DFT results

At the r2SCAN meta-GGA level, C on O's site next to Ge on Si's site in α-quartz SiO2 [P3221] (charge -1, C1 symmetry, atom: the defect's C, with 1 Si and 1 Ge as neighbours) shows an angle at the carbon atom between its bonds to Si and Ge of 120 deg.